Calculations on Lu2H3As3O9 (Pnma) with r²SCAN yield a magnetization M of 0.00 μ_B/atom.